Calculated properties

formula  space group  theory  electron band mass [m₀]
Cu$_2$Se$_2$Sr  P$\bar{3}$m1  DFT-r2SCAN  0.13